When Ti8Cd4N7 (#164) (face: (0 1 5)) is calculated with DFT-r2SCAN, the proportion of the equilibrium crystal habit covered by {015} faces is 41 %.